Q: What does HSE06+D3 give for monoclinic BF24P7Pt2 (#6)?
A: The theoretical band gap Eg is 3.8 eV.

Task: estimate the the study of doping limits (r2SCAN, against HSE06's band edges) result for monoclinic Ga2Mg3Se6 (#5).
Answer: p-type doping limit relative to the valence band maximum 1.01 eV, n-type Fermi-level pinning position below the conduction band edge 0.75 eV and lesser of the p-type doping limit above EV and the n-type doping limit below EC 0.75 eV